{"formula": "C15 TaV2", "sg": "Fd-3m", "case": "substitutional Au impurity at the vanadium site, 1 in 16", "xc": "r²SCAN+SOC", "substitution energy [eV]": -1.07}